DFT results

When Zn3CoN (P4/mmm) is calculated with LDA (VWN), the N(E) within ~0.2 eV of E_F is 0.448 states/eV per atom, the near-E_F spin polarization is -2.27 % and the largest atomic spin magnetic moment is 0.427 μB. When ScHfN2 (P63/mmc) is calculated with r2SCAN, the N(E) within ~0.2 eV of E_F is 0.278 states/eV per atom. When MgAg2Zn (Fm-3m) is calculated with PBEsol, the N(E) within ~0.2 eV of E_F is 0.257 states/eV per atom, the ⟨v_F⟩ is 13.53 10⁵ m/s, the Hill shear modulus is 28.04 GPa, the isotropic Young's modulus in the Voigt–Reuss–Hill (VRH) scheme is 76.37 GPa, the elastic modulus C11 is 102.5 GPa and the elastic modulus C12 is 86.85 GPa. When Cd2Al (Cmmm) (on the lattice of Zn2Al) is calculated with vdW-DF-C09, the N(E) within ~0.2 eV of E_F is 0.276 states/eV per atom.